First-principles data

CoC4N2H4Cl2, neutral V_C in a sheet, periodic cell with 26 atoms / HSE06 hybrid DFT / cell spin magnetic moment 6 μB / maximum spin magnetic moment on a single atom 2.712 μB
monoclinic Ag5Pd2 (001) (space group C2/c, no. 15), film 7.3 angstroms in thickness / HSE06 hybrid DFT (remark: doubtful) / density of states within about 0.2 eV of the Fermi energy 0.217 states/eV per atom